greenockite (CdS), shear strain of +6.75% between the [112̄0] and [0001] directions / GGA-PBE / minimum optical phonon frequency ω_min at the Γ point (imaginary modes negative): 42.63 cm^-1
Ta3Nb2C5 (C2/m) / SevenNet-0 (machine-learned potential) / minimum optical phonon frequency ω_min at the Γ point (imaginary modes negative): 78.18 cm^-1
rhombohedral Al₃GaAs₃Sb (R3m, #160) / PET-MAD-S 1.6+D3(BJ) (machine-learned potential) / minimum optical phonon frequency ω_min at the Γ point (imaginary modes negative): 45.97 cm^-1
cubic Sb₂Ti₂O₇ (Fd3̄m, #227) / GGA-PBEsol / minimum optical phonon frequency ω_min at the Γ point (imaginary modes negative): -203.9 cm^-1
monoclinic GeSi₇ (Pm, #6), +2.4% axial strain in the [001] direction / PET-MAD-S 1.6 (machine-learned potential) / minimum optical phonon frequency ω_min at the Γ point (imaginary modes negative): 98.03 cm^-1
monoclinic Cu₃AgPt₂ (Pm, #6) / EAM (force field) / minimum optical phonon frequency ω_min at the Γ point (imaginary modes negative): 63.53 cm^-1
Mg2CdZnS4 (I-42m) / GGA-PBE / minimum optical phonon frequency ω_min at the Γ point (imaginary modes negative): 76.31 cm^-1 / direction-averaged optical dielectric constant: 4.923 / n_avg (long-wavelength limit, mean over directions): 2.219 / birefringence (n_e − n_o): -0.036
B3Al2As5 (C2) / MACE-MPA-0 (machine-learned potential) / minimum optical phonon frequency ω_min at the Γ point (imaginary modes negative): 108.1 cm^-1
TaSi3C4 (P3m1) / GFN1-xTB (tight binding) / minimum optical phonon frequency ω_min at the Γ point (imaginary modes negative): 79.98 cm^-1
2H-InAs, biaxial ε_∥ = -1.5%, (0001) plane / GGA-PBE / minimum optical phonon frequency ω_min at the Γ point (imaginary modes negative): 37.15 cm^-1
tetragonal PbGeC₂ (P4̄m2, #115), +2% axial strain in the [110] direction / GGA-PBE / minimum optical phonon frequency ω_min at the Γ point (imaginary modes negative): 125.0 cm^-1
tetragonal Zn₂SSe (P4̄m2, #115), biaxial ε_∥ = -1.5%, (110) plane / GGA-PBE / minimum optical phonon frequency ω_min at the Γ point (imaginary modes negative): 77.28 cm^-1 / direction-averaged optical dielectric constant: 6.594 / n_avg (long-wavelength limit, mean over directions): 2.568
CrFeBAs (Pmn21) / PET-OMat-S (machine-learned potential) / minimum optical phonon frequency ω_min at the Γ point (imaginary modes negative): 120.4 cm^-1
orthorhombic BC₂N (Pmm2, #25) / GGA-PBE / minimum optical phonon frequency ω_min at the Γ point (imaginary modes negative): 699.6 cm^-1 / direction-averaged optical dielectric constant: 5.772
tetragonal FeSe (P4/nmm, #129), +3% axial strain along [110] at fixed cross-section / optB88-vdW (remark: doubtful) / minimum optical phonon frequency ω_min at the Γ point (imaginary modes negative): 139.2 cm^-1
Cu3ZnF8 (Cmmm) / SevenNet-l3i5 (machine-learned potential) / minimum optical phonon frequency ω_min at the Γ point (imaginary modes negative): 29.19 cm^-1